With r²SCAN+rVV10, we obtain for WPt2Co (Cmcm, No. 63) (under 6 GPa pressure) (remark: doubtful) a volume per atom of 13.8 Å^3/atom.
With rSCAN, we obtain for cubic BaZrO3 (Pm-3m, No. 221) (initial symmetry P4/mbm) a calculated bandgap energy of 3.73 eV. Measurements on it find a band gap of 5.3 eV (cubic perovskite).
With r²SCAN+D3(BJ), we obtain for TiNb3S8 (P-3m1, No. 164) (-2% (0001) biaxial strain) a strain along the (0001) plane normal of 0.840 %.
With BEEF-vdW, we obtain for Cu2BiSbS2Cl4 (Amm2, No. 38) a threshold energy for strong absorption (10 per micrometer) of 1.701 eV, a R(589 nm) of 30.17 %, a real part of the complex refractive index at 589 nm of 3.240, an optical constant k at λ = 589 nm of 0.762, a real part of the complex refractive index at 193 nm of 1.415 and an optical constant k at λ = 193 nm of 1.753.